Calculations on the reaction HfCl4 → HfCl4* (between the inhibitors) at a full inhibitor layer of 3-hexyne (bound by hexyne + H* → C6H11*; 2.7 per nm²) on amorphous TiO2 with 4.1 OH per nm² (1.46 nm² cell) with r2SCAN+rVV10 (remark: not checked against measurements; one patch of a glass that a learned potential made) yield an E(adsorbed products) − E(separated reactants) of -1.87 eV.

Calculations on CdTe (F-43m) (sheared along [11-2] on (111), cell otherwise free to relax) with DFT (PBEsol) (remark: the same calculation in r2SCAN missed its lab check; another distortion may set in much earlier) yield an ideal shear strength (first maximum of the true stress) of 1.83 GPa.

Calculations on arsenic on the silicon site in α-quartz SiO<sub>2</sub> (P3<sub>2</sub>21) (charge 0, spin 1/2, about C2 symmetry, nucleus: Si with 4 O at 1.60 to 1.62 Å, 4.55 Å from the atom with the most spin, mean of 2 alike) with DD-PBE0 on HSE06 geometries (remark: this charge is never the stable one; the isotropic part lacks core polarization) yield a ²⁹Si Fermi contact term of 0.68 MHz and an axial component b of the ²⁹Si hyperfine tensor (A∥ = a + 2b) of -0.20 MHz.

With r2SCAN+rVV10, we obtain for SiH<sub>4</sub> adsorbed on the amorphous HfO<sub>2</sub> surface carrying 6.7 OH per square nanometre (molecular adsorption, coverage 0.84 nm⁻²) (remark: not checked against measurements; one small patch, and a learned potential made the glass) an adsorption energy, negative when adsorption is favourable of -0.40 eV.

Calculations on Nb_4 cluster on the clean TiN(100) surface (most favorable lying-down configuration) with r2SCAN+rVV10 yield a minimum Nb–Nb distance within the cluster of 2.52 Å, a nearest-neighbor distance to a surface N atom of 2.04 Å, a cluster charge by Bader (QTAIM) partitioning of 0.69 e, a μ<sub>spin</sub>(cluster), Hirshfeld of 1.6 Bohr magnetons and an E<sub>adh</sub>, frozen free-cluster reference (positive = bound) of 10.58 eV.

With RPBE, we obtain for a Bi monomer on Cu(100) (before reaction with the surface) (remark: the same calculation in r2SCAN+rVV10 missed its lab check) an adatom adsorption energy vs. free atom, sign chosen so that positive means bound of 2.67 eV.

Calculations on the reaction O-H* + Hf(MeCp)2Me2 → O-Hf(MeCp)Me2* + MeCpH (Hf(MeCp)2Me2 = dimethylbis(methylcyclopentadienyl)hafnium) on hydroxylated m-ZrO<sub>2</sub>(-111) with 4.5 × 10¹⁴ bridging OH/cm² (cell footprint 1.33 nm², gas pressure set to 10 Pa) with transition-state theory on rev-vdW-DF2//r2SCAN+rVV10 (remark: this method missed its lab check on sticking probabilities; a lower path may exist; with estimated vibrations) yield a common logarithm of the net per-site reaction rate in s⁻¹ at 150 °C, competition from other reactions ignored of -5.8, a common logarithm of the net per-site reaction rate in s⁻¹ at 250 °C, competition from other reactions ignored of -5.1, a common logarithm of the net per-site reaction rate in s⁻¹ at 350 °C, competition from other reactions ignored of -4.7 and a common logarithm of the net per-site reaction rate in s⁻¹ at 450 °C, competition from other reactions ignored of -4.3.

With transition-state theory on ωB97M-V//PBE0-D3(BJ), we obtain for the gas-phase reaction Si(NMe2)3(NEtMe) → SiH(NMe2)3 + MeN=CHMe (remark: not checked against measurements) a log10[k∞(200 °C)/s⁻¹] of -22.1, a log10[k∞(300 °C)/s⁻¹] of -16.0 and a log10[k∞(400 °C)/s⁻¹] of -11.7.

Calculations on an O atom (bonded to 2 In and 1 Zn; to 2 In and 2 Zn without the defect; 2.40 Å from the defect) at an O vacancy (charge +2; the missing O was bonded to 3 In and 1 Zn; nearest metals In at 2.3 Å, In at 2.3 Å, Zn at 2.6 Å, In at 2.6 Å and In at 3.7 Å) in amorphous multicomponent oxide with In, Ga and Zn cations in a mole ratio of 5:1:3 with LAK on r2SCAN geometries (remark: such values missed their lab check; a learned potential made the glass) yield a ¹⁷O QCC (C_Q) of 3.92 MHz.

With rev-vdW-DF2//r2SCAN+rVV10, we obtain for the reaction NH3(g) + CH3* → NH2* + CH4(g) (exchange with a surface group; the molecule's H atom bonds to the surface group's C atom, and the rest of the molecule stays on the surface) at a surface In atom on otherwise H-covered InN(0001) (H on three top atoms in four, a neighbouring In bears H, 1.30 nm² cell) (remark: not checked against measurements) a binding energy before reaction (negative if bound) of -1.40 eV, a reaction energy with both reactants and products at infinite separation of -0.77 eV, a pre-desorption reaction energy, from separated reactants to adsorbed products of -1.02 eV and a desorption energy E<sub>des</sub> (gaseous product) of 0.25 eV.

With B2GP-PLYP-D3(BJ)//ωB97X-D3(BJ), we obtain for gaseous VI2 (name: vanadium diiodide) (remark: not checked against measurements) a vertical ionization energy of 8.77 eV.

With r2SCAN meta-GGA, we obtain for the 10 O atoms (those within 4 Å of the defect) at an O vacancy (charge 0; the missing O was bonded to 2 In and 1 Ga; nearest metals In at 2.4 Å, In at 2.5 Å, Ga at 3.1 Å, Ga at 3.4 Å and In at 3.5 Å) in amorphous InGaZnO4 of low density (5.24 g/cm³) (remark: not checked against measurements; a learned potential made the glass) an average initial-state O 1s BE shift vs. the same atoms in the defect-free cell of 0.14 eV.

Calculations on an inhibitor layer of C6H6 (bound by C6H6 → C6H5* + ½ H2) on clean Mo(110) surface (in-plane cell area 1.54 nm²) with rev-vdW-DF2//r2SCAN+rVV10 (remark: r2SCAN+rVV10 missed its lab check on layers' densities and losses) yield a coverage at saturation, defined by site exhaustion or by further molecules gaining over 2.0 eV less than the first of 2.6 molecules per nm².

With HSE06 hybrid DFT, we obtain for tin on the gallium site in wurtzite GaN (P6<sub>3</sub>mc) (ground-state structure at each charge state q) (remark: not checked against measurements) a lowest eigenvalue of the elastic dipole tensor in charge state +1, with the Fermi level at the VBM (positive for lattice expansion) of 6.3 eV, a middle eigenvalue of the elastic dipole tensor, charge state +1, E<sub>F</sub> at the valence band maximum (positive for lattice expansion) of 9.3 eV and a largest principal elastic dipole component, q = +1, Fermi level referenced to and set at the VBM (positive sign for lattice dilation) of 9.3 eV.

With HSE06 hybrid DFT, we obtain for one Ti adatom on the Se-terminated face of free-standing Janus MoSSe monolayer (2H phase) (remark: the same atoms are lower as another defect; such values missed their lab check) a (+/0) CTL above the VBM of 1.36 eV, a (+/0) CTL below the CBM of 0.74 eV, a defect level ε(+1/0) with respect to the vacuum level of -4.71 eV, a (0/-) CTL above the VBM of 2.22 eV, a (0/-) CTL below the CBM of -0.12 eV and a defect level ε(0/-1) with respect to the vacuum level of -3.84 eV.

Calculations on an In atom (with a share of the trapped electrons; neighbours O at 2.09, 2.20, 2.21 and 2.30 Å; nearest metal In at 2.90 Å; 2.8 Å from the defect) at an O vacancy holding one H (charge -1; as H on metal; the missing O was bonded to 3 In and 1 Zn; nearest metals Zn at 1.9 Å, In at 2.2 Å, In at 2.2 Å, In at 2.8 Å and Zn at 3.5 Å) in amorphous multicomponent oxide with In, Ga and Zn cations in a mole ratio of 2:1:1 with r2SCAN meta-GGA (remark: such values missed their lab check, which had only other elements; a learned potential made the glass; it may ionize in a larger cell; metals trap two of the electrons, and in HSE06 such forms are almost never as stable as charge +1) yield a ¹¹⁵In quadrupolar coupling constant C_Q of 368 MHz and a quadrupolar asymmetry parameter η<sub>Q</sub> of 0.18.